Computed values

When CrB<sub>4</sub> (chromium tetraboride) in Immm, orthorhombic ((001) plane strained biaxially by +1.6%, remaining dimensions unchanged) is calculated with hybrid DFT (HSE06), the DOS near E<sub>F</sub> (about ±0.2 eV) is 0.080 states/eV per atom, the total energy per atom referenced to zero strain is 8.012 meV atom⁻¹ and the average in-plane stress (σ<sub>xx</sub> + σ<sub>yy</sub>)/2 (tensile > 0) is 10.59 GPa.
When Si4 W3 in I4/mmm, tetragonal is calculated with PET-OMat-S (machine-learned potential), the Voigt–Reuss–Hill shear modulus is 154.7 GPa, the E<sub>Hill</sub> is 376.4 GPa, the C<sub>11</sub> is 343.0 GPa, the C<sub>12</sub> is 168.9 GPa, the C<sub>13</sub> is 137.0 GPa and the C<sub>33</sub> is 428.0 GPa.
We ran hybrid DFT (HSE06) on Ca2Pd3In in R-3m and found that its lowest optical-branch frequency at the BZ center (negative for an imaginary mode) is 69.63 cm^-1.
We ran PET-MAD-S 1.6 (machine-learned potential) on Ge7Si3C4 in R3m and found that its bulk modulus K is 106 GPa.